Ni2P3V4, film with its surfaces parallel to the (010) planes, ~10 Å slab cut parallel to the {10-10} planes of the hexagonal parent structure by DFT (PBEsol) → WF 4.18 eV
(010)-oriented LiP surface in P2_1/c, No. 14, slab thickness = 7.4 Å by r2SCAN meta-GGA → average distance from each atom to its closest neighbor 2.349 Å, slab thickness d between the centres of the outermost atoms 6.315 Å, shortest interatomic contact 2.098 Å
CaF2 in Fm-3m, No. 225, Co_Ca, 1-in-8 replacement by PBEsol0 → calculated HOMO-LUMO energy gap ΔE_HL 6.747 eV, total spin magnetic moment of the cell 3 μB, maximum local spin moment 2.745 μB
Rb2NiSb2 in Cmcm by PBEsol+U (remark: doubtful) → directionally averaged hole effective mass (harmonic mean) 1.167 m_e
(10-10)-oriented CNb2Ti surface in P6_3/mmc, No. 194, slab thickness = 8.0 Å by SevenNet-0 (machine-learned potential) → γ_surf 2.54 J m⁻²
Ni2ScZr in Fm-3m, No. 225 by GAM (remark: without LO-TO splitting) → ω_max(Γ) 255 cm⁻¹
Bi2O8SiSr in P-3, No. 147 by DFT (PBEsol) → ρ_calc 6.674 g/cm³, average distance from each atom to its closest neighbor 1.934 Å, unit cell dimension a 5.157 Å, lattice constant c 7.148 Å, average nearest-neighbor distance around Bi (CN = 4) 2.030 Å
Zr6VTe2 in P-62m, Br substituting for Te, 25% Br by r2SCAN meta-GGA → DOS within ~0.4 eV of E_F 0.874 states/eV per atom
AlGa4InP6 in C2, No. 5, Hg_Ga (site 1 of 4), 1-in-12 replacement by r2SCAN meta-GGA → unit cell dimension a 5.530 Å, b 16.76 Å, lattice constant c 5.537 Å, average distance from the dopant site to its 4 nearest neighbors 2.509 Å, relative change in mean atomic volume 1.130 %
(11-20)-oriented AlCoTi2 surface in R3m, No. 160, slab thickness = 5.7 Å by PBEsol+DMFT → max. long-lived d moment (PM state) 0.682 μB, largest instantaneous d-electron local moment 1.801 μB, effective mass enhancement 1.407
HfN3Sc2 in P-3m1, No. 164, C_N (next to 3 Hf and 3 Sc), 1-in-12 replacement by r2SCAN meta-GGA → ΔE_sub 2.00 eV
HfIr2Mn in Pmmm, No. 47, neutral V_Hf, 32-atom supercell, referenced to the pure elements by r2SCAN meta-GGA → E_f 4.99 eV
Au2In3PtY3 in P31m, No. 157 by HISS → DOS within ~0.4 eV of E_F 0.394 states/eV per atom
Hf6Fe5Ni in Immm, (001) surface, 6.6 Å film by HISS (remark: doubtful) → WF 4.34 eV
(110)-oriented CaIrY surface in F-43m, No. 216, slab thickness = 11.9 Å by r2SCAN meta-GGA → average distance from each atom to its closest neighbor 2.824 Å, slab thickness d between the centres of the outermost atoms 10.14 Å, shortest interatomic contact 2.669 Å
Ti4Rh5Cu in P4/mmm by HSE06 hybrid DFT → DOS within ~0.4 eV of E_F 0.576 states/eV per atom